Computed values

crystal  symmetry  case  method  remark  result
a free-standing (101) film of 6 cation layers cut from anatase (I41/amd) TiO2  -  2×1 cell, bare, doped with 2 La for Ti and 1 O vacancy per 39 Å² cell, dopants in the second cation layer  PBEsol on r2SCAN+rVV10 geometries  the same calculation in r2SCAN+rVV10 missed its lab check  segregation energy from the film's middle (negative if favorable) -0.048 eV per La
H abstraction from BH3* forming BH2* and H* on Ru(10-15) functionalized with 1.8 acac per nm²  -  1.69 nm² cell, acac: acetylacetonate  harmonic transition-state theory on RPBE//rev-vdW-DF2  the barrier may be too high, as the path starts above the reactants' lowest state; any barrier to entering the layer is left out  log10 of the reaction probability per collision from the gas (300 °C, if the layer doesn't block it) 0.0
β-Si3N4  P63/m  Hf on Si's site next to Mg on Si's site, charge -1, spin 1/2, about Cs symmetry, nucleus: Hf with 5 N at 1.98 to 2.64 Å, part of the defect, 1.98 Å from the atom with the most spin  hybrid DFT (HSE06)  -  net spin on the atom (in its Voronoi cell) -0.005 electrons; net s spin on the atom (in its PAW sphere) -0.001 electrons; net p spin on the atom (in its PAW sphere) 0.004 electrons; net d spin on the atom (in its PAW sphere) -0.014 electrons
gaseous GeMe4  -  name: tetramethylgermane  binary-encounter-Bethe (BEB) theory on Hartree-Fock orbitals with an ωB97M-V threshold  this method missed its lab check  peak total electron-impact ionization cross section 15.8 Å²
diamond cubic silicon  -  defect pair of the chromium interstitial and a substitutional gallium atom (Cr_i–Ga_Si), charge 0, spin 5/2, about C3v symmetry, nucleus: Si with 4 Si at 2.36 Å, 4.53 Å from the atom with the most spin, mean of 3 alike  r2SCAN on HSE06 geometries  -  net spin on the atom (in its Voronoi cell) 0.009 electrons
m-zirconium dioxide  -  substitutional yttrium impurity at the zirconium site (Y_Zr), charge 0, spin 1/2, about C1 symmetry, nucleus: O with 3 Zr at 2.06 to 2.18 Å, 2.68 Å from the atom with the most spin  PBEsol on HSE06 geometries  a lower, rearranged state exists  isotropic ¹⁷O hyperfine coupling a -6.68 MHz; axial ¹⁷O hyperfine coupling b (A∥ = a + 2b) -13.8 MHz; net spin on the atom (in its Voronoi cell) 0.090 electrons
single Ag impurity in carbon-doped silicon oxide (SiCOH) with 25% CH2 bridging  -  charge state +1, E_F at midgap, averaged over the lowest-energy site of each cell  PBEsol on r2SCAN geometries  not checked against measurements; the glass is a bond-switching model  solution energy (against bulk Ag) 2.48 eV; solution energy (against a free Ag atom) -0.61 eV
copper dialuminide (CuAl2)  #140  random substitution of aluminum by hafnium, Al-site fraction 4%, overall site fraction 2.9/100  r2SCAN on PBEsol geometries  many defects may have changed form on relaxing  rough share of the projected density of states at the Fermi level (on Cu) 49 %; rough share of the projected density of states at the Fermi level (on Al) 38 %; rough share of the projected density of states at the Fermi level (on Hf) 13 %
the transition state of the gas-phase protolysis MoO2(acac)2 + HCOOH → MoO2(HCOO)(acac) + Hacac  -  singlet path; Hacac: acetylacetone (enol), acac: acetylacetonate  ωB97X-D3(BJ)  -  magnitude of the imaginary frequency 899 cm-1; total Hirshfeld charge on the first reactant's atoms 0.10 e
aminated m-HfO2(001) (3.8 μ-NH2 nm⁻², 3.8 μ-OH nm⁻²)  -  surface Hf atom (bonded to 5 O and N, and to Cl of the adsorbate; 1.2 Å below the adsorbate-free surface's top heavy atom) beside intact adsorbed BCl3, coverage = 0.95/nm2  PBEsol ΔSCF on r2SCAN+rVV10 geometries  its lab check passed, but had no case like this; the surface is metastable, as it has a lower form; its calibration, in a metal, may not carry over; less sure for a transition metal in a compound  core-level Hf 4f7/2 binding energy (from the vacuum level of the adsorbate-free surface, calibrated to one measured line) 20.64 eV
gas-phase ligand exchange MoCp2Cl2 + AlH3 → MoHCpCl2 + AlH2Cp  -  -  ωB97M-V//ωB97X-D3(BJ)  not checked against measurements  transition-state enthalpy at 298 K (relative to the separated reactants, singlet path, step 1 of 2) 83.1 kJ/mol
O2/α-Al2O3(1-102) (clean surface)  -  0.82 intact molecules per nm²  r2SCAN+rVV10  -  deformation energy of the surface 0.02 eV; deformation energy of the adsorbate 0.00 eV; interaction energy of the deformed adsorbate and surface -0.33 eV; nonlocal dispersion term of the adsorption energy -0.13 eV; zero-point energy change on adsorption 0.03 eV; highest harmonic wavenumber of the adsorbate 1605 cm-1
cleavage of adsorbed SiH2SiH2 into 2 surface-bound SiH2 fragments on the Si-terminated (210) facet of HfSi (unit cell with b < c < a)  -  -  r2SCAN+rVV10//rev-vdW-DF2  not checked against measurements  reaction energy (each species adsorbed separately) 0.34 eV
V_Si near the Si3N4/Si(111) interface  -  0.7 Å into the Si from interface 1, at a site bonded to 1 N + 3 Si, Fermi level at the VBM of Si, against Si  hybrid DFT (HSE06)  one site in one model; the defect moves or rebonds away from this site; includes a wider rearrangement of the stack; not checked against measurements  formation energy (charge +2) 2.99 eV; formation energy (charge +1) 3.44 eV
product-side complex along the gas-phase abstraction path from MoBr4 + SiCl3 to MoBr3 + SiBrCl3  -  spin-3/2 state  r2SCAN-D4//ωB97X-D3(BJ)  not checked against measurements  enthalpy at 298 K relative to the separated reactants -79.1 kJ/mol
N2 Ta1 Ti1  #141  substitutional antimony impurity at the titanium site (Sb_Ti), alloy with ordered site occupancies  optB86b-vdW on r2SCAN geometries  not checked against measurements  solution energy (against bulk Sb and bulk Ti) 8.06 eV
amorphous indium gallium zinc oxide with an atomic ratio of In:Ga:Zn = 3:2:1  -  metal atom (of those within 4 Å) whose 1s level changes most at an O vacancy (charge +2)  HSE06 ΔSCF on r2SCAN geometries  not checked against measurements; a learned potential made the glass; without the cell's charged background, about 0.2 eV higher per unit of positive charge; some sites include a lasting rearrangement of the glass  core-level Ga 2p binding-energy shift (relative to its element's mean in the defect-free film, mean over 9 sites where that is Ga) 0.36 eV; core-level Ga 2p binding-energy shift (relative to its element's mean in the defect-free film, lowest of 9 sites where that is Ga) -0.71 eV; core-level Ga 2p binding-energy shift (relative to its element's mean in the defect-free film, highest of 9 sites where that is Ga) 0.94 eV
GaF3(01-12) with a single GaF3 unit added  -  reaction Ga* + F* + C2H6(g) → Ga(C2H5)* + HF(g) at the added Ga atom (originally bonded to 6 F), periodic surface cell, 2.01 nm² in area  RPBE//r2SCAN+rVV10  not checked against measurements  reaction energy of the ligand's uptake 0.45 eV
loss of one H atom from adsorbed C2H2 to the Co/Si-terminated CoSi2(110) surface, leaving CHC* and H*  -  -  harmonic transition-state theory on r2SCAN+rVV10//rev-vdW-DF2  the same calculation in rev-vdW-DF2 missed its lab check on barriers  log10 of the forward rate constant in s⁻¹ (200 °C) -5.0; log10 of the forward rate constant in s⁻¹ (300 °C) -1.8; log10 of the forward rate constant in s⁻¹ (400 °C) 0.5; log10 of the backward rate constant in s⁻¹ (300 °C, per site at unit coverages) 5.3; log10 of the reaction probability per collision from the gas (300 °C) 0.0
GaP (F-43m) with C on 3.12% of the Ga sites (7.7×10²⁰ cm⁻³)  -  periodic array of neutral dopants, at the undoped r2SCAN lattice, no spin-orbit coupling  LAK on r2SCAN geometries  not checked against measurements  magnetic moment per dopant 0.47 μB; magnetic moment on C 0.07 μB; magnetic moment on C's neighbors 0.10 μB
hydroxylated h-La2O3(0001) with 10.0 OH nm⁻²  -  surface O atom (bonded to 3 La, and to Al of the adsorbate; 0.3 Å below the adsorbate-free surface's top heavy atom) beside the adsorbed product of the step O-H* + AlMe3 → O-AlMe2* + CH4, coverage = 0.83/nm2  PBEsol ΔSCF on r2SCAN+rVV10 geometries  its lab check passed, but had no case like this; one of several forms of this termination; the surface is metastable, as it has a lower form; the substrate's O line converged slowly; the product may have lower forms; a little less sure, as it converged slowly  core-level O 1s binding-energy shift (relative to the substrate's own line) 0.41 eV
amorphous indium gallium zinc oxide with an atomic ratio of In:Ga:Zn = 1:3:2  -  O atom (bonded to 2 In and 1 Ga; 2.81 Å from the defect) at an O vacancy (charge +2; the missing O was bonded to 1 In, 1 Ga and 2 Zn; nearest metals Ga at 2.0 Å, Zn at 2.1 Å, Zn at 2.5 Å, In at 2.7 Å and Ga at 3.5 Å)  DFT (r2SCAN)  not checked against measurements; a learned potential made the glass; includes a lasting rearrangement of the glass; without the cell's charged background, about 0.2 eV higher per unit of positive charge; with the core hole its sign may differ  initial-state O 1s binding-energy shift (relative to its element's mean in the defect-free film) -0.19 eV; initial-state O 1s binding-energy shift (relative to the same atom without the defect) 0.17 eV
one B atom on free-standing monolayer 1H-WS2 with one S vacancy in the upper face  -  at the transition state for passing through  r2SCAN+rVV10  bonds of the sheet break open  height above the sheet's mid-plane -0.23 Å; Bader charge of B 0.18 e; magnetic moment in the PAW sphere of B 0.00 μB; shortest distance from the guest B to the sheet's S 1.88 Å; shortest distance from the guest B to the sheet's W 2.01 Å; largest displacement of an atom of the sheet 0.51 Å
structurally distorted (100)-oriented cubic TaN with a bare surface  -  N atom (bonded to 2 C and Hf, and to Ta of the surface; N-C 1.47 to 1.48 Å, N-Hf 2.13 Å, N-surface Ta 2.37 Å) of intact adsorbed Hf(NEtMe)4, coverage = 0.65/nm2  PBEsol ΔSCF on r2SCAN+rVV10 geometries  not checked against measurements; the thin slab distorts; the surface is metastable, as it has a lower form; the slab is probably too thin, so it may be 0.4 eV off; the hole is probably overscreened in this small cell  core-level N 1s binding-energy shift (relative to N bonded to 2 C and Hf in gaseous Hf(NEtMe)4, after adding the adsorbate-free surface's work function) 0.34 eV